Calculations on HfSi2GeO8 (Cmm2) with HSE (remark: doubtful: it includes the strain energy of another functional's geometry) yield a ΔE_f of -2.56 eV per atom.
With r²SCAN, we obtain for GeSi2 (Imma) (-1% biaxial strain in the (001) plane) a cell volume per atom of 20.6 Å3/atom.
With LAK, we obtain for tetragonal CaZnSiTe4 (I-4) (remark: doubtful) a harmonic mean of the directional hole effective masses of 0.871 mₑ.
With SCAN+rVV10, we obtain for cubic Al5AgSe8 (F-43m) a ΔE_f of -0.85 eV per atom.
With GGA-PBEsol, we obtain for tetragonal Cu2NiCo (P4/mmm) a calculated E_gap of 0.00 eV.
Calculations on rhombohedral AlSe (R-3m) with rev-vdW-DF2 yield a cell volume per atom of 25.3 Å3/atom.
With PET-OMat-S (machine-learned potential), we obtain for orthorhombic HfNbFe (Imma) a cell volume per atom of 16.9 Å3/atom.
With vdW-DF-cx, we obtain for trigonal NbTiN (P31m) (remark: doubtful: it includes the strain energy of another functional's geometry) a ΔE_f of -1.43 eV per atom.
Calculations on hexagonal Mo4SnPN2 (P-6m2) with HSE (remark: without LO-TO splitting) yield a maximum zone-center phonon frequency (no LO-TO splitting) of 667 cm⁻¹.
With LMBJ, we obtain for orthorhombic CsAuMnTe2 (Cmme) (remark: not the ground state) a magnetic moment per atom of 1.00 Bohr magnetons per atom.
Calculations on orthorhombic Ti2WMoS2Se6 (Pmm2) with r2SCAN+D3(BJ) yield an average bond length from Ti to its 6 closest atoms of 2.519 angstrom.
With r²SCAN, we obtain for AuMgCuZn (F-43m) a D(E) averaged from about 0.2 eV below to about 0.2 eV above E_F of 0.250 states/eV per atom, a mean Fermi velocity ⟨v_F⟩ of 13.18 10⁵ m/s, a Drude plasma energy ħω_p averaged over directions of 8.772 eV and a mean ρ_0 × λ over crystal directions of 8.528 10⁻¹⁶ Ω m².
With AM05, we obtain for monoclinic Sr4GeSeI2 (P2/m) (remark: doubtful: the gap is so narrow that the bands may be crossed or inverted) a calculated E_gap of 0.14 eV.
Calculations on In2Al3As2Sb3 (R3m) (-4.5% biaxial strain in the (0001) plane, other dimensions held) with r²SCAN (remark: without LO-TO splitting) yield a maximum zone-center phonon frequency (no LO-TO splitting) of 393 cm⁻¹.
With GGA-PBEsol, we obtain for orthorhombic Ti6Mn3Al2Tl (Cmmm) (using the Ti6Mn3TlIn2 cell parameters) a lowest q = 0 optical phonon frequency ν_opt (minus sign if imaginary) of 91.23 cm⁻¹.
With HSE, we obtain for tetragonal Ru3Al2Si (P4/mmm) a calculated E_gap of 0.00 eV.